InGaZnO4 (amorphous), O atom (bonded to 2 Ga and 1 Zn; 2.68 Å from the defect) at interstitial H (charge -1; as H on metal; nearest metals Ga at 1.9 Å, In at 1.9 Å, Ga at 3.2 Å, Ga at 3.2 Å and Ga at 3.4 Å); HSE06 on r2SCAN geometries (remark: such values missed their lab check; a learned potential made the glass; usually not the lowest form at this charge; includes a lasting rearrangement of the glass); quadrupole coupling C_Q of ¹⁷O 4.28 MHz